Cd<sub>3</sub>HgS<sub>3</sub>Se in Cm, No. 8, Au<sub>Hg</sub>, site fraction 1/4 by HSE06 => calculated gap between filled and empty levels 0.000 eV
Ba<sub>3</sub>Bi<sub>2</sub>LiNa<sub>2</sub>Sb in Amm2, No. 38 by vdW-DF-cx => formation energy -0.86 eV per atom
AlIn<sub>2</sub>P<sub>3</sub> in C222, No. 21, neutral Al<sub>i</sub>, 24-atom cell, chemical potentials of the pure elements by PBEsol => formation energy 3.25 eV
CaCu<sub>2</sub>GeSe<sub>4</sub> in I-42m, No. 121, (100)-oriented surface, 12.2 Å slab by LDA => electron affinity 3.96 eV
AlCoPtTi in R3m, No. 160, Sc<sub>Ti</sub>, site fraction 1/8 by SOGGA11 (remark: doubtful: the moment doesn't fit the electron count, so bands are partly filled on this k-mesh) => net spin moment of the cell 0.556 μB, largest spin moment on one atom 1.237 μB
FeGa<sub>2</sub>Y<sub>8</sub> in C2/m, No. 12, (110)-oriented surface, 9.5 Å slab by MS0 (remark: doubtful: it includes the strain energy of another functional's geometry) => surface energy 1.03 J/m²
Cd4Zn4Se7Te in Pm, neutral Te-on-Cd antisite (site 2 of 4), 32-atom cell, from the pure elements by GAM (remark: doubtful: it includes the strain energy of another functional's geometry) => formation energy 2.87 eV
Al<sub>3</sub>In<sub>3</sub>P<sub>5</sub>Sb in P3m1, No. 156, Ge<sub>Al</sub> (site 2 of 3), site fraction 1/12 by LDA => density of states within about 0.4 eV of the Fermi level 0.098 states/eV per atom